First-principles data

harmonic transition-state theory on r2SCAN+rVV10//rev-vdW-DF2 predicts that the reaction Si2H6* → 2 SiH3* on Ir(111) precovered with 2.5 Me-amd per nm² (1.61 nm² cell, Me-amd: N,N'-dimethylacetamidinate) (remark: the same calculation in rev-vdW-DF2 missed its lab check on clean surfaces' barriers; a bond is so stretched that an adsorbate may be little more than its pieces; the path may rise further; only an estimate, as no saddle converged) has a log10 of the backward rate constant in site⁻¹ s⁻¹ at 300 °C and unit coverages of -27.8. harmonic transition-state theory on RPBE//rev-vdW-DF2 gives the reaction N2O* → N2* + O* on Rh(111) precovered with 1.3 hfac per nm² (1.57 nm² cell, hfac: hexafluoroacetylacetonate) a log10 of the backward rate constant in site⁻¹ s⁻¹ at 300 °C and unit coverages of -11.2 and a common logarithm of the reaction probability per surface collision from the gas phase at 300 °C, layer blocking not included of -8.0. harmonic transition-state theory on optB88-vdW//rev-vdW-DF2 gives the reaction Ru(chd)* → Ru(cyclo[CH2CHCHCHCHCH])* + H* on Ru(10-15) (chd: 1,3-cyclohexadiene) (remark: the same calculation in rev-vdW-DF2 missed its lab check on barriers; an adsorbate's ring lies on the surface, and has nearly left its metal) a log10 of the backward rate constant in site⁻¹ s⁻¹ at 300 °C and unit coverages of 6.1.